First-principles data

Mn2C (P63/mmc, No. 194) (in the Mn2N lattice) was studied in PBEsol, where its elastic constant C33 equals 866.9 GPa, its elastic constant C44 equals 245.7 GPa, its Poisson's ratio (Voigt–Reuss–Hill average) equals 0.227, its v_L (polycrystal) equals 9.329 km s⁻¹, its speed of sound (shear waves, polycrystal) equals 5.543 km s⁻¹ and its θ_D^el equals 896.3 K.
Al3CuSc2 (P3m1, No. 156) was studied in HSE06, where its elastic constant C33 equals 105.6 GPa, its elastic constant C44 equals 76.17 GPa, its Poisson's ratio (Voigt–Reuss–Hill average) equals 0.208, its v_L (polycrystal) equals 6.769 km s⁻¹, its speed of sound (shear waves, polycrystal) equals 4.109 km s⁻¹ and its θ_D^el equals 515.6 K.
Within r2SCAN, TiHfAsB (P63mc, No. 186) (in the HfTiAsP lattice) is found to have an elastic constant C33 of 203.2 GPa, an elastic constant C44 of 90.23 GPa, a Poisson's ratio (Voigt–Reuss–Hill average) of 0.200, a v_L (polycrystal) of 4.997 km s⁻¹, a speed of sound (shear waves, polycrystal) of 3.060 km s⁻¹ and a θ_D^el of 387.4 K.
Zn2SeO (P-4m2) was studied in HISS, where its elastic constant C33 equals 108.3 GPa, its elastic constant C44 equals 44.35 GPa, its Poisson's ratio (Voigt–Reuss–Hill average) equals 0.333, its v_L (polycrystal) equals 5.124 km s⁻¹, its speed of sound (shear waves, polycrystal) equals 2.563 km s⁻¹ and its θ_D^el equals 337.4 K.
Within r2SCAN, Ba2GeTe3 (P-3m1, No. 164) is found to have an elastic constant C33 of 59.37 GPa, an elastic constant C44 of 30.97 GPa, a Poisson's ratio (Voigt–Reuss–Hill average) of 0.272, a v_L (polycrystal) of 3.487 km s⁻¹, a speed of sound (shear waves, polycrystal) of 1.952 km s⁻¹ and a θ_D^el of 192.3 K.
InPdPt2Mg4 (R-3m, No. 166) was studied in r2SCAN, where its elastic constant C33 equals 183.6 GPa, its elastic constant C44 equals 31.93 GPa, its Poisson's ratio (Voigt–Reuss–Hill average) equals 0.346, its v_L (polycrystal) equals 4.093 km s⁻¹, its speed of sound (shear waves, polycrystal) equals 1.987 km s⁻¹ and its θ_D^el equals 259.6 K.
Within PBEsol, Rb3ClBr2 (P-3m1, No. 164) (in the Cs3ClBr2 lattice) is found to have an elastic constant C33 of 12.92 GPa, an elastic constant C44 of 5.13 GPa, a Poisson's ratio (Voigt–Reuss–Hill average) of 0.176, a v_L (polycrystal) of 2.139 km s⁻¹, a speed of sound (shear waves, polycrystal) of 1.341 km s⁻¹ and a θ_D^el of 124.0 K.
Ta2Au2C (R-3m) was studied in PBEsol, where its elastic constant C33 equals 330.5 GPa, its elastic constant C44 equals 84.08 GPa, its Poisson's ratio (Voigt–Reuss–Hill average) equals 0.365, its v_L (polycrystal) equals 4.168 km s⁻¹, its speed of sound (shear waves, polycrystal) equals 1.923 km s⁻¹ and its θ_D^el equals 261.3 K.